crystal; symmetry; system; functional; remark; substitutional energy [eV]
Y2CoS2Te2O14; P-1; La substituting for Y, 1 in 4; HSE06; doubtful: it includes the strain energy of another functional's geometry; 0.0